Q: What does PBEsol give for a neutral La interstitial in La6ZrO12 (R-3) (38-atom cell)?
A: The DOS within ~0.4 eV of E_F is 0.719 states/eV per atom.

Q: What does r2SCAN give for a neutral yttrium vacancy defect in Y3PdZn3Ge2 (P31m) (54-atom supercell)?
A: The DOS within ~0.4 eV of E_F is 0.383 states/eV per atom.

Task: estimate the r2SCAN result for Cd substituting for Al in ScInAl2N4 (C2/m) (1 in 8) (remark: doubtful).
Answer: energy of substitution 5.49 eV

Q: What does r2SCAN give for SrLa2ZrO6 (R3)?
A: The calculated maximum gap around the Fermi energy is 4.706 eV and the calculated energy of the lowest unoccupied state relative to the highest occupied state is 4.706 eV.

Q: What does r2SCAN give for Ta8HfVB12 (C2/m)?
A: The ρ_calc is 12.84 g/cc, the mean nearest-neighbor separation is 2.084 Å, the a-axis lattice constant is 6.267 Å, the unit-cell parameter b is 6.584 Å, the c is 11.43 Å and the β (conventional cell) is 97.88 deg.

Task: estimate the HSE06 result for FeIr2Pt(100) surface (I-4m2) (3.8 Å slab).
Answer: DOS within ~0.2 eV of E_F 0.401 states/eV per atom, spin polarization near E_F 1.19 % and largest atomic spin magnetic moment 3.621 Bohr magnetons

Task: estimate the HSE06 result for the (11-20) surface of CaZnSbH (R3m) (8.6 Å film).
Answer: film thickness (nucleus to nucleus) 7.084 Å and minimum nearest-neighbour distance 1.665 Å

Task: estimate the r2SCAN result for SrZn2GeSi (I4mm).
Answer: formation enthalpy -0.39 eV atom⁻¹

Q: What does HSE06 give for a neutral Ta vacancy in FeTa2S6 (C2/m) (27-atom cell)?
A: The DOS within ~0.4 eV of E_F is 0.037 states/eV per atom, the spin polarization near E_F is 45.28 %, the M_tot per cell is 7 Bohr magnetons and the largest atomic spin magnetic moment is 2.710 Bohr magnetons.

Task: estimate the r²SCAN+rVV10 result for Sr4GaSi3 (Pmm2) (remark: doubtful: the average over energy may be far from the value at the Fermi level itself, and can even change the other way).
Answer: DOS within ~0.4 eV of E_F 0.332 states/eV per atom

Task: estimate the PBEsol result for SnSiGeSe6 (C2).
Answer: volume per atom 27.2 Å³/atom

Q: What does r²SCAN+SOC give for Pb substituting for Sn (next to 3 Ni and 3 Pd) in PdAuNiSn2 (P3m1) (1 in 12)?
A: The DOS within ~0.4 eV of E_F is 0.360 states/eV per atom.